Within PBEsol ΔSCF on r2SCAN+rVV10 geometries, a Zr atom (in C6H17N2OZr; bonded to 2 N and O, and to 2 O of the surface) of the adsorbed product of the step O-Zr(NEtMe)3* + H2O → O-Zr(NEtMe)2(OH)* + HNEtMe (earlier: Zr(NEtMe)4 binds at O-H and loses NEtMe as HNEtMe) on (-111)-oriented monoclinic ZrO$_{2}$ after surface hydroxylation (4.5 × 10¹⁴ OH/cm² in bridging sites) (coverage 0.75 per nm²) (remark: its lab check passed, but had no case like this; the product may have lower forms; less sure for a transition metal in a compound) is found to have a Zr 3d5/2 core-level shift with respect to the substrate line of -0.47 eV.